Calculated properties

Within PBEsol on rescaled r2SCAN geometries, a free-standing 1.22 nm diameter [111] nanowire of Ir (space group Fm-3m) (55 atoms per repeat, 300 K, current along the wire) (remark: not checked against measurements) is found to have a ballistic-limit conductance (chemical potential shift Δμ = -0.2 eV) of 11.2 G₀, a ballistic-limit conductance (chemical potential shift Δμ = -0.1 eV) of 10.6 G₀, a ballistic-limit conductance (chemical potential shift Δμ = +0.1 eV) of 8.05 G₀ and a ballistic-limit conductance (chemical potential shift Δμ = +0.2 eV) of 8.90 G₀.
the Si–N scission reaction between F⁻ and a water-solvated silicon nitride cluster (Si(OH)3-NH2) (4 further explicit waters, etchant at 1 mol/L, associative path) was studied in ωB97M-V/SMD//B3LYP-D4 (remark: this method missed its lab check), where its Gibbs free energy of the reactant complex relative to the separated reactants at 25 °C equals 11.0 kJ mol⁻¹, its free energy of the Si–F bond-forming transition state TS1 relative to the isolated reactants at 25 °C equals 39.8 kJ mol⁻¹, its relative free energy ΔG of the adduct IM1 at 25 °C (separated reactants taken as zero) equals 24.4 kJ mol⁻¹, its Gibbs free energy of the second transition state (H transfer) relative to the separated reactants at 25 °C equals 40.5 kJ mol⁻¹, its second-intermediate free energy referenced to the free reactants (adduct, 25 °C) equals 17.5 kJ mol⁻¹ and its TS3 free energy referenced to the free reactants (H transfer, 25 °C) equals 19.0 kJ mol⁻¹.
Within a collision-limit estimate on ωB97M(2)//PBE0-D3(BJ) with Lindemann falloff, the gas-phase reaction cyclo[CH2CH2CH2CH2CH2CH2CHCH] → cyclo[CH2CH2CH2CHCH2CH2CHCH] + H (remark: not checked against measurements) is found to have a log10 of the upper-bound rate coefficient in s⁻¹ (300 °C, 100 Pa N2 buffer gas) of -18.3.
Within optB88-vdW//r2SCAN+rVV10, the reaction HfCpCl3 → Hf(C5H5)Cl2* + Cl* (HfCpCl3 = trichloro(cyclopentadienyl)hafnium) at a full inhibitor layer of acetylacetone (enol) (bound by Hacac → C5H7O2* + ½ H2; 2.7 per nm²), less one molecule per cell, on bare Cu(111) surface (1.48 nm² cell) (remark: not checked against measurements; the inhibitors move aside, over an unknown barrier) is found to have an ETS − E(separated reactants) of -0.77 eV, a transition-state energy relative to the adsorbed state of 0.10 eV, a ΔETS, inhibited minus uninhibited surface, each at its best site of -0.13 eV and a reaction energy from the separated reactants to the adsorbed products of -0.92 eV.
Within ωB97X-D3(BJ), gaseous PH2(SMe)⁻ (doublet, anion of: (methanethiolato)phosphine) (remark: the ion is at best metastable) is found to have a zero-point vibrational energy of 1.454 eV, a lowest normal-mode frequency (harmonic) of 56 1/cm and a highest harmonic vibrational frequency of 3091 1/cm.
Within B3LYP-D4/C-PCM, the intermediate in the aqueous cleavage of the Si-Cl bond of Si(SiH3)3-Cl (a cluster model of silicon after a halogen's etch) by acid hydrolysis with H3O⁺ (3 further explicit waters, etchant at 1 mol/L, associative path; at this point: adduct) is found to have a d(Si–Cl) for the bond to the leaving group of 2.399 Å, a Si–O bond distance (new bond) of 2.063 Å and an angle of the new bond relative to the bond to the leaving group of 178 °.
the aqueous half-reaction [WO4]²⁻ + 2 H2O + H⁺ + e⁻ ⇌ [WO(OH)5]²⁻ was studied in PBE0-D3(BJ)/SMD//B3LYP-D4 with no outer waters (remark: the same calculation in ωB97M-V/SMD missed its lab check; the method's mean absolute error on like measurements is 0.38 V), where its E°_red (vs. SHE) equals -1.33 V.
[Cr(HO2)(OH)(H2O)4]+ in aqueous media (octahedral, quartet, ligand bound by 1 O, protonated at O; ligand, in any protonation state: peroxide) was studied in B3LYP-D4/C-PCM with no outer waters, where its length of the O–H bond to the most positive H atom equals 0.973 Å, its E_ZPE equals 344.1 kJ mol⁻¹ and its coordination number of chromium equals 6.
Within r2SCAN, N on O's site next to a vacancy of O in hexagonal La2O3 (space group P-3m1) (in its lowest form at each charge) (remark: not checked against measurements) is found to have a defect relaxation volume in charge state +1 at EF = E_VBM of 4.1 Å^3, a relaxation volume (charge state +1, electron reservoir at the CBM) of 4.4 Å^3, a strain derivative of the defect formation energy, dE_f/dε, for biaxial tension in the (001) plane, q = +1, EF at the VBM of 48 meV/%, a dE_f/dε for uniaxial stress ∥ [100] (ε > 0 in tension, q = +1, EF = E_VBM, min. over orientations) of -2 meV/% and a maximum strain derivative of the defect formation energy over orientations, uniaxial tension along [100], charge state +1, Fermi level at the VBM of 15 meV/%.
An O atom (bonded to 1 In, 1 Ga and 1 Zn; to 1 In, 1 Ga and 2 Zn without the defect; 2.98 Å from the defect) at an O vacancy (charge +2; the missing O was bonded to 2 In and 1 Ga; nearest metals In at 2.4 Å, In at 2.5 Å, Ga at 2.9 Å, Ga at 3.0 Å and Zn at 3.1 Å) in InGaZnO4 in a low-density amorphous state at 5.53 g/cm³ was studied in r2SCAN (remark: such values missed their lab check; a learned potential made the glass), where its ¹⁷O quadrupole coupling constant (C_Q) equals 5.30 MHz and its quadrupolar asymmetry equals 0.55.
the gas-phase dissociative ionization e⁻ + FeI2(CO)2 → FeI2(CO)⁺ (rearranged) + CO + 2 e⁻ was studied in r2SCAN-D4//ωB97X-D3(BJ) (remark: not checked against measurements; a ground state's spin is unsure), where its reaction threshold energy from thermochemistry at 0 K equals 9.71 eV.
The complex formed by a P dopant on a Si site and a C dopant on a Si site in β-silicon nitride (in its lowest form at each charge) was studied in HSE06 (remark: the supercell may bias an open shell's anisotropy; not checked against measurements), where its strain derivative of the formation energy in charge state 0 under tensile biaxial strain in the (001) plane equals 331 meV/%, its dE_f/dε for uniaxial stress ∥ [100] (ε > 0 in tension, q = 0, min. over orientations) equals 72 meV/% and its strain sensitivity of the defect formation energy under [100] uniaxial tensile stress, signed maximum over orientations (q = 0) equals 132 meV/%.
Within r2SCAN, carbon (space group Fd-3m) (in shear on (110) along [1-10], other stresses relaxed) is found to have a lowest vibrational frequency of a small supercell strained 35% in shear (rigid translations removed, imaginary shown as negative) of 14.26 THz.
An O atom (bonded to 2 Ga and 1 Zn; 3.97 Å from the defect) at interstitial H (charge +1; as a hydroxyl; nearest metals Ga at 2.3 Å, Zn at 2.4 Å, Zn at 2.7 Å, Zn at 2.7 Å and Ga at 3.2 Å) in non-crystalline In–Ga–Zn oxide with [In]:[Ga]:[Zn] = 1:3:2 was studied in HSE06 on r2SCAN geometries (remark: such values missed their lab check; a learned potential made the glass), where its ¹⁷O quadrupole coupling constant (C_Q) equals 4.71 MHz.
Within optB88-vdW//rev-vdW-DF2, formation of NiCl* and SiCl* from NiCl2* and Si* on Ni-terminated δ-Ni2Si(100), axes chosen so that b < a < c (remark: the same calculation in rev-vdW-DF2 missed its lab check; the surface itself rearranges; the saddle is only one stage's, and another may be higher; DFT didn't follow the whole path) is found to have an E_act vs. separately adsorbed reactants of 0.25 eV.
the H + Fe system (two neutral atoms in free space) (lowest electronic state found, relative to the separate atoms) was studied in scalar-relativistic Hartree-Fock (remark: not checked against measurements), where its interaction potential at an internuclear distance of 1.2 Å equals 1.304 eV and its interaction potential at an internuclear distance of 1.3 Å equals 0.074 eV.
An interstitial N atom in GeAsSe (space group Pnna) (in the growth that favours it most, with chemical potentials relative to the elements of -1.03 eV for N) was studied in r2SCAN+rVV10 with HSE06 band edges (remark: a lower state may be missing; the defect may not keep this charge in a larger cell; not checked against measurements), where its charge-state -2 formation energy (EF at the VB maximum) equals 6.97 eV.
the O + Se system (two neutral atoms in free space) (lowest electronic state found, spin-unrestricted) was studied in scalar-relativistic r2SCAN, where its total spin squared ⟨S²⟩ at an interatomic distance of 0.15 Å equals 0.00, its total spin squared ⟨S²⟩ at an interatomic distance of 0.2 Å equals 0.00, its total spin squared ⟨S²⟩ at an interatomic distance of 0.25 Å equals 0.00, its total spin squared ⟨S²⟩ at an interatomic distance of 0.3 Å equals 2.00, its total spin squared ⟨S²⟩ at an interatomic distance of 0.35 Å equals 2.00 and its total spin squared ⟨S²⟩ at an interatomic distance of 0.4 Å equals 2.00.
Within rev-vdW-DF2 on r2SCAN+rVV10 geometries, the reaction Al-O + H2O → Al-OH + H-O of one molecule with one Al-O bond in amorphous Al2SiO5 (mean over 3 typical bonds) (remark: the same calculation in r2SCAN+rVV10 missed its lab check on reaction energies; a learned potential made the glass; the search is unsure in glasses with a metal; at some sites the attacked bond doesn't fully break) is found to have an energy change on reaction, starting from the free gas and the gas-free glass (negative when favoured) of 0.59 eV.
Within r2SCAN, Mn substituting for Al at the Σ3 (112)[1-10] symmetric tilt grain boundary in L12 Al3Sc (one solute atom per 1.64 nm²) (remark: not checked against measurements) is found to have a segregation energy at the most stable site, relative to a substitutional site in bulk Al3Sc (negative = favorable segregation) of -0.14 eV.
Within rev-vdW-DF2, the reaction Ni(dmap)* + O* → Ni(CH3N(CH2)CH2CH(CH3)O)* + OH* on Ni(111) (dmap: 1-dimethylamino-2-propoxide) (remark: this method missed its lab check) is found to have an E_act vs. separately adsorbed reactants of 1.51 eV.
Within r2SCAN, a Zn atom (bonded to 4 O at 1.94 to 2.07 Å) in non-crystalline In–Ga–Zn oxide with [In]:[Ga]:[Zn] = 5:1:3 (defect-free, quenched sample 4) (remark: such values missed their lab check; a learned potential made the glass) is found to have a ⁶⁷Zn quadrupolar coupling constant C_Q of 19.1 MHz and a quadrupolar asymmetry of 0.30.
the first intermediate in the aqueous cleavage of the Si-N bond of Si(OH)3-N(SiH3)2 (a cluster model of silicon nitride) by NH2OH (by its O) (3 further explicit waters, etchant at 1 mol/L, associative path; at this point: adduct) was studied in ωB97M-V/SMD//B3LYP-D4, where its Si–N(leaving group) Wiberg bond index equals 0.70, its IAO partial charge of the central Si equals 1.81 e and its IAO-derived partial atomic charge on the N being displaced equals -1.33 e.
the gas-phase dissociative ionization e⁻ + GeCl(NH2) → GeCl⁺ + NH2 + 2 e⁻ was studied in PBE0-D3(BJ)//ωB97X-D3(BJ) (remark: not checked against measurements), where its reaction threshold energy from thermochemistry at 0 K equals 11.10 eV.
electron-impact dissociative attachment of RuO(OH)2 gas forming Ru(OH)2 and O⁻ was studied in ωB97M-V//ωB97X-D3(BJ) (remark: not checked against measurements; a ground state's spin is unsure), where its reaction threshold energy from thermochemistry at 0 K equals 3.01 eV.
an extra Na atom in amorphous TiSi (relaxed from the largest voids, mean over sites) was studied in r2SCAN (remark: not checked against measurements; a learned potential made the glass), where its heat of solution relative to bulk Na equals 1.78 eV.
Within transition-state theory on HSE06-D3(BJ)//r2SCAN+rVV10, the reaction Ru(chd)(CO)3 → Ru(chd)(CO)2* + CO (Ru(chd)(CO)3 = tricarbonyl(1,3-cyclohexadiene)ruthenium) at a full inhibitor layer of bis(dimethylamino)dimethylsilane (bound by SiMe2(NMe2)2 + H* → SiC4H12N* + C2H7N; 2.1 per nm²), less one molecule per cell, on non-crystalline SiO2 with 4.1 surface OH groups per square nanometer (1.45 nm² cell, gas at 10 Pa) (remark: not checked against measurements; one patch of a glass that a learned potential made; the reference layer relaxed to a lower form; the slab has a lower form; with estimated vibrations) is found to have a lg(r_net / s⁻¹) per site, competing pathways excluded, T = 150 °C of -10.7, a lg(r_net / s⁻¹) per site, competing pathways excluded, T = 250 °C of -8.7 and a lg(r_net / s⁻¹) per site, competing pathways excluded, T = 350 °C of -7.3.
Interstitial N in 4H-SiC (space group P63mc) (net spin 1 μB at charge 0 and 0 μB at charge -1, in a metastable form at charge 0) was studied in HISS (remark: one vibration describes it poorly; such barriers missed their lab check, and real ones can be far lower), where its classical activation energy for electron capture at charge 0, from the CC diagram equals 0.01 eV, its Eb (Marcus), electron capture, q = 0 equals 0.00 eV, its ΔEb for hole capture, q = -1 (classical, from potential energy curves along the configuration coordinate) equals 0.89 eV and its hole capture barrier from Marcus theory (initial charge state -1) equals 0.13 eV.
gaseous [LiBr]2 (name: lithium bromide dimer) was studied in ωB97M-V//ωB97X-D3(BJ), where its energy change on structural relaxation of the cation after vertical ionization equals -1.06 eV and its ΔE for anion relaxation from the neutral geometry to a rearranged structure equals -0.04 eV.
Within transition-state theory on rev-vdW-DF2//r2SCAN+rVV10, the reaction [C2H5O]* + MoCl5 → Cl* + [C2H5O]MoCl4 at a full inhibitor layer of ethanol (bound by EtOH → C2H5O* + ½ H2; 6.7 per nm²) on clean TiN(100) (1.78 nm² cell, gas at 10 Pa) (remark: not checked against measurements; each molecule is taken to wait as the bound ion; from a constrained structure, not a true saddle; the adsorbed precursor is ionized, so this holds only at about one per cell; with estimated vibrations) is found to have an Arrhenius activation energy of the reaction from the adsorbed state at 400 °C of 2.21 eV and a log10 k_fwd (k_fwd in s⁻¹, adsorbed reactant) at 400 °C of -5.7.
Within ωB97M-V/C-PCM//B3LYP-D4, neutral aqueous hydrolysis of Si(OH)2F–OSiH3 (a cluster mimicking SiO2) at the Si–O bond (3 further explicit waters, in pure water, associative path) (remark: this method missed its lab check) is found to have a Gibbs free energy of the reactant complex relative to the separated reactants at 25 °C of 11.3 kJ mol⁻¹, a free energy of the Si–O bond-forming transition state TS1 relative to the isolated reactants at 25 °C of 38.6 kJ mol⁻¹, a relative free energy ΔG of the adduct IM1 at 25 °C (separated reactants taken as zero) of 30.1 kJ mol⁻¹, a second-intermediate free energy referenced to the free reactants (adduct, 25 °C) of 52.3 kJ mol⁻¹, a TS3 free energy referenced to the free reactants (H transfer, 25 °C) of 54.0 kJ mol⁻¹ and a ΔG(INT3, adduct) vs. separated reactants at 25 °C of 50.6 kJ mol⁻¹.
gaseous AlMe(NiPr2) (name: (diisopropylamido)(methyl)aluminium) was studied in r2SCAN-D4//ωB97X-D3(BJ) (remark: not checked against measurements), where its vertical ionization potential equals 6.88 eV, its adiabatic ionization energy equals 5.58 eV, its electron affinity at the fixed neutral geometry equals 0.46 eV, its adiabatic electron affinity (EA_a) equals 0.81 eV and its VDE of the anion equals 1.11 eV.